First-principles data

DFT-r2SCAN predicts that Pd<sub>7</sub>Hg<sub>3</sub>Ba<sub>2</sub>O<sub>14</sub> (C2/m) has a width of hyperbolic range of 0.16 eV and a mean interband ε2 from 800 to 2500 nm of 2.4.